Simulation summary

Compound & Case & Functional & Remark & Segregation energy from the same sort of site in bulk TiSi2 (negative if bound) (most stable site) [eV] \\
\hline
Ru on the Ti sublattice at the (113) twin in C54 TiSi$_{2}$ & 1.4 solute atoms per nm², with a the shortest axis and c the longest & RPBE & not checked against measurements & -1.01 \\